First-principles data

Within one-shot HSE06 on r²SCAN+rVV10 orbitals and geometries, a free-standing (101) slab of tetragonal (P42/nmc) ZrO2 with 6 cation layers (indexed on a 3.6 × 3.6 × 5.2 Å cell, bare, doped with 1 Y for Zr and 1 interstitial H per 45 Å² cell, dopants in the second cation layer) (remark: the same calculation in r2SCAN+rVV10 missed its lab check; the doped film is only metastable with the dopants in the middle) is found to have a segregation energy relative to the middle of the film (negative = favorable) of -0.381 eV per Y. An O atom (in CH3O3S; bonded to S; one of 2 alike) of reacted MeSO3H (split into CH3O3S (on Cu) and H (on O)) on bare Cu2O (111) substrate (coverage 0.81 per nm²) was studied in r²SCAN ΔSCF on r²SCAN+rVV10 geometries (remark: not checked against measurements; another termination may be more stable; the surface is metastable, as it has a lower form; includes a rearrangement of the slab; other products may be lower), where its O 1s binding energy shift relative to O bonded to S in gas-phase methanesulfonic acid equals -1.77 eV, its initial-state part of the O 1s shift (relative to O bonded to S in gaseous MeSO3H) equals 0.15 eV and its final-state (screening) part of the O 1s shift (relative to O bonded to S in gaseous MeSO3H) equals -1.92 eV. Within optB88-vdW//rev-vdW-DF2, AlH(CH3)Cl* → AlH(CH3)* + Cl* on the Al-terminated NiAl(100) surface (remark: the same calculation in rev-vdW-DF2 missed its lab check) is found to have an Ea from the adsorbed reactant of 0.17 eV and an energy of the activated complex relative to the reactant in the gas phase of -2.39 eV. Zr diffusing interstitially in zircon-type hafnium silicate (path: the lowest for long-range travel along one line, charge +2) was studied in PBEsol (remark: not checked against measurements), where its lowest eigenvalue of the saddle-point elastic dipole tensor relative to the orientation-averaged ground state (positive for lattice expansion) equals -6.7 eV, its middle eigenvalue of ΔP = P_saddle − ⟨P_ground state⟩, with ⟨ ⟩ the average over orientations (positive for lattice expansion) equals 1.8 eV and its maximum eigenvalue of the elastic dipole difference P_saddle − ⟨Pgs⟩, with ⟨ ⟩ the average over orientations (positive = expansive) equals 9.3 eV. Within LAK on r²SCAN geometries, diamond (Fd-3m) with 1.56% of the C atoms replaced by Te (2.8×10²¹ cm⁻³) (periodic array of neutral dopants, at the undoped r2SCAN lattice, site symmetry 3m, no spin-orbit coupling) (remark: not checked against measurements; another form is close in energy, and other methods may prefer it) is found to have a host-core-aligned shift of the valence band maximum (VBM) with doping of 0.120 eV, a spectral weight retained by the valence band edge of 89 % and a Te-projected weight of the valence-band edge of 6.2 %. A Zn atom (bonded to 4 O; 3.47 Å from the defect) at an O vacancy holding one H (charge +1; as H on metal; the missing O was bonded to 2 Ga and 1 Zn; nearest metals Ga at 1.9 Å, Zn at 2.0 Å, Ga at 2.5 Å, Ga at 2.5 Å and Zn at 3.5 Å) in amorphous Ga-Zn-O with Ga:Zn = 2:1 was studied in HSE06 on r²SCAN geometries (remark: such values missed their lab check; a learned potential made the glass; includes a lasting rearrangement of the glass), where its ⁶⁷Zn quadrupole coupling C_Q (eQV_zz/h) equals -23.2 MHz. An O atom (bonded to 2 Ga and 1 Zn at 1.83 to 1.97 Å) in amorphous indium gallium zinc oxide with an atomic ratio of In:Ga:Zn = 1:2:1 (defect-free, quenched sample 5) was studied in LAK on r²SCAN geometries (remark: such values missed their lab check; a learned potential made the glass), where its ¹⁷O NMR quadrupolar coupling parameter C_Q equals 5.16 MHz. Within ωB97X-D3(BJ), the protolytic elimination of CH4 from Ta(CH3)(OH)2Cl2 + H2O to form Ta(OH)3Cl2 in the gas phase is found to have an entropy of activation at 298 K and 1 bar (singlet pathway, from separated reactants) of -155.4 J/(mol K) and a ZPE correction to the singlet barrier height measured from the isolated reactants of 0.1 kJ mol⁻¹.